{"formula": "diamond cubic elemental silicon", "case": "substitutional Li dopant (Li_Si), q = -1, spin state 2S = 2", "xc": "HSE06 (partly with r2SCAN force constants) + T-matrix", "remark": "not checked against measurements; leaves out scattering by the defect's spin or reorientation; rough, as its electronic state depends on the k-points; rough, as an atom is too loosely held to be harmonic", "lowest resonant phonon-scattering frequency (sharp or broad, from the scattering phase shifts) [THz]": 0.93}
{"formula": "monoclinic hafnium dioxide", "case": "substitutional Be impurity at the Hf site (Be_Hf), -2 charge state, Be relaxes to an interstitial-like position next to the vacated site", "xc": "PBEsol (partly with r2SCAN force constants) + T-matrix", "remark": "not checked against measurements; the defect's scattering is probably a little low; a charged defect's resonance can depend on the cell's size; the host's anharmonic force constants fit less well than usual", "lowest resonant phonon-scattering frequency (sharp or broad, from the scattering phase shifts) [THz]": 4.4}
{"formula": "4H-carborundum", "sg": "P63mc", "case": "substitutional Cl impurity at the C site (Cl_C), 4H, hexagonal C site, charge state -1", "xc": "r2SCAN + T-matrix", "remark": "not checked against measurements; the defect's scattering is probably a little low; a charged defect's resonance can depend on the cell's size", "lowest resonant phonon-scattering frequency (sharp or broad, from the scattering phase shifts) [THz]": 6.7}
{"formula": "zinc-blende Ge0.5Si0.5", "case": "substitutional Hf impurity at the Ge site (Hf_Ge), ordered host, charge-neutral defect with hafnium relaxed off-center", "xc": "r2SCAN + T-matrix", "remark": "not checked against measurements; the real, disordered material conducts heat much less well", "lowest resonant phonon-scattering frequency (sharp or broad, from the scattering phase shifts) [THz]": 1.3}
{"formula": "MgO", "sg": "Fm-3m", "case": "interstitial B, charge +3", "xc": "HSE06 (partly with r2SCAN force constants) + T-matrix", "remark": "not checked against measurements; the defect's scattering is probably a little low; a charged defect's resonance can depend on the cell's size", "lowest resonant phonon-scattering frequency (sharp or broad, from the scattering phase shifts) [THz]": 4.8}
{"formula": "wurtzite beryllium monoxide", "case": "substitutional Cr impurity at the Be site (Cr_Be), q = -1, spin state 2S = 5", "xc": "r2SCAN + T-matrix", "remark": "not checked against measurements; the defect's scattering is probably a little low; a charged defect's resonance can depend on the cell's size; leaves out scattering by the defect's spin or reorientation", "lowest resonant phonon-scattering frequency (sharp or broad, from the scattering phase shifts) [THz]": 3.9}
{"formula": "bixbyite In2O3", "sg": "Ia-3", "case": "Al on In's site, S6-symmetric In site, neutral", "xc": "r2SCAN + T-matrix", "remark": "not checked against measurements", "lowest resonant phonon-scattering frequency (sharp or broad, from the scattering phase shifts) [THz]": 4.8}
{"formula": "B3 aluminum monophosphide", "case": "substitutional O impurity at the P site (O_P), relaxed off-site O configuration, +1 charge state", "xc": "PBEsol (partly with r2SCAN force constants) + T-matrix", "remark": "not checked against measurements; the defect's scattering is probably a little low; a charged defect's resonance can depend on the cell's size", "lowest resonant phonon-scattering frequency (sharp or broad, from the scattering phase shifts) [THz]": 5.9}
{"formula": "wurtzite zinc monoxide", "sg": "P63mc", "case": "substitutional Ag impurity at the Zn site (Ag_Zn), defect charge of -1", "xc": "HSE06 (partly with r2SCAN force constants) + T-matrix", "remark": "not checked against measurements; the defect's scattering is probably a little low; a charged defect's resonance can depend on the cell's size", "lowest resonant phonon-scattering frequency (sharp or broad, from the scattering phase shifts) [THz]": 1.4}
{"formula": "tetragonal rutile tin(IV) oxide", "case": "O vacancy, defect charge of +2", "xc": "r2SCAN + T-matrix", "remark": "not checked against measurements; the defect's scattering is probably a little low; a charged defect's resonance can depend on the cell's size; a lower structure may have been missed; this charge state may not be the stable one", "lowest resonant phonon-scattering frequency (sharp or broad, from the scattering phase shifts) [THz]": 3.5}
{"formula": "α-aluminium oxide", "sg": "R-3c", "case": "substitutional P impurity at the Al site (P_Al), relaxed off-site P configuration, -2 charge state", "xc": "r2SCAN + T-matrix", "remark": "not checked against measurements; the defect's scattering is probably a little low; a charged defect's resonance can depend on the cell's size", "lowest resonant phonon-scattering frequency (sharp or broad, from the scattering phase shifts) [THz]": 3.6}
{"formula": "cubic indium monophosphide", "sg": "F-43m", "case": "substitutional As impurity at the In site (As_In), charge state +1, 1 unpaired electron", "xc": "PBEsol (partly with r2SCAN force constants) + T-matrix", "remark": "not checked against measurements; the defect's scattering is probably a little low; a charged defect's resonance can depend on the cell's size; leaves out scattering by the defect's spin or reorientation; from a small supercell, whose images affect the defect strongly", "lowest resonant phonon-scattering frequency (sharp or broad, from the scattering phase shifts) [THz]": 2.7}